First-principles data

## alpha-Ga2O3 [R-3c], (0001) surface, 6.8 Å film
PBE+D3(BJ) results
remark: doubtful: it includes the strain energy of another functional's geometry
surface energy: 1.1 J/m2

## Hf2S [P63/mmc], (10-10) surface, 8.8 Å film
SevenNet-0 (machine-learned potential) results
surface energy: 1.5 J/m2

## face-centered cubic Zr (001), 4.5 Å thin film
PBEsol results
surface energy: 1.4 J/m2
observed: Zr (α (hcp), P63/mmc): mean surface energy 1.9 J/m²

## SnTiS₄ (110) [Imma, no. 74], 10.0 Å thin film
PET-OMAD-S (machine-learned potential) results
surface energy: 0.4 J/m2

## PdCo (112̄0) [R3̄m, no. 166], 8.0 Å thin film
LDA results
remark: doubtful: it includes the strain energy of another functional's geometry
surface energy: 2.4 J/m2

## EuGe2-type CaSi₂ (112̄0), 5.8 Å thin film
PBE results
surface energy: 0.8 J/m2

## Pb₃GeSn₂ (010) [Imm2, no. 44], 7.0 Å thin film
PBE+D3(BJ) results
remark: doubtful: it includes the strain energy of another functional's geometry
surface energy: 0.5 J/m2

## NbC (101̄0) [P6₃/mmc, no. 194], 10.8 Å thin film
PBE results
surface energy: 2.5 J/m2
observed: NbC (Fm-3m): mean surface energy 2.35 J/m²

## InSc₂YN₄ (100) [I4̄m2, no. 119], 6.9 Å thin film
PBEsol results
surface energy: 1.1 J/m2

## TiSiO₄ (100) [Cmmm, no. 65], 6.3 Å thin film
PET-OMat-S (machine-learned potential) results
surface energy: 0.4 J/m2

## Mg2Zn3S3Se2 [R3m], (11-20) surface, 3.9 Å film
PBEsol results
surface energy: 0.4 J/m2

## ordered Ta₀.₅Nb₀.₅P₂ (010) [Cm, no. 8], 9.7 Å thin film
PET-OMat-S (machine-learned potential) results
surface energy: 1.7 J/m2

## HgZn4Se3Te2 [R3m], (11-20) surface, 4.2 Å film
PET-OMAD-S (machine-learned potential) results
surface energy: 0.2 J/m2

## AlLiH₄ (110) [P4̄3m, no. 215], 11.3 Å thin film
PBEsol results
surface energy: 0.2 J/m2

## InAlSbAs [P3m1], (11-20) surface, 19.7 Å film
r²SCAN+D3(BJ)-ATM results
surface energy: 0.6 J/m2

## chalcopyrite MgSiN₂ (110), 6.5 Å thin film
MACE-MPA-0 (machine-learned potential) results
surface energy: 2.2 J/m2

## rock-salt CaSe [Fm-3m], (001) surface, 5.9 Å film
r2SCAN results
remark: doubtful: it includes the strain energy of another functional's geometry
surface energy: 0.4 J/m2

## GaScMgO₄ (112̄0) [R3m, no. 160], 8.2 Å thin film
PBEsol results
surface energy: 1.2 J/m2

## AlTlSSe (112̄0) [R3m, no. 160], 7.3 Å thin film
LDA results
surface energy: 0.3 J/m2

## BiPtY (110) [F4̄3m, no. 216], 11.9 Å thin film
r2SCAN results
surface energy: 1.1 J/m2

## In4AlP2As3 [C2], (100) surface, 14.0 Å film
PBEsol results
surface energy: 0.9 J/m2

## Pt2GeSi [P21/m], (010) surface, 7.4 Å film
PBE results
surface energy: 1.2 J/m2

## GeSi₄C (112̄0) [P3m1, no. 156], 3.6 Å thin film
r2SCAN results
remark: doubtful: it includes the strain energy of another functional's geometry
surface energy: 0.9 J/m2

## In₂Cu₃ScO₆ (010) [C2/m, no. 12], 9.8 Å thin film
SevenNet-0 (machine-learned potential) results
surface energy: 0.7 J/m2

## TiSnSe4 [Imma], (110) surface, 7.8 Å film
PBE results
remark: doubtful: it includes the strain energy of another functional's geometry
surface energy: 0.2 J/m2

## ordered W₀.₅Mo₀.₅ (100) [Cmmm, no. 65], 11.1 Å thin film
PBE results
surface energy: 3.6 J/m2

## cristobalite-type GeO₂ (100) [P4₁2₁2, no. 92], 5.0 Å thin film
MACE-MPA-0+D3(BJ) (machine-learned potential) results
surface energy: 0.6 J/m2

## MnNb₂ (0001) [P3̄m1, no. 164], 5.7 Å thin film
PBEsol results
remark: doubtful: it includes the strain energy of another functional's geometry
surface energy: 2.6 J/m2

## RuMnP₂ (010) [Pmc2₁, no. 26], 6.1 Å thin film
MACE-MPA-0 (machine-learned potential) results
surface energy: 2.2 J/m2

## zinc-blende GaAs [F-43m], (110) surface, 16.3 Å film
PBE results
surface energy: 0.6 J/m2
observed: surface energy 0.76 J/m² (single crystal, (110) face, double cantilever beam)

## MoC [F-43m], (110) surface, 14.8 Å film
PET-MAD-S 1.6 (machine-learned potential) results
surface energy: 1.6 J/m2

## AlInO₃ (010) [Cc, no. 9], 9.2 Å thin film
SevenNet-0 (machine-learned potential) results
surface energy: 1.1 J/m2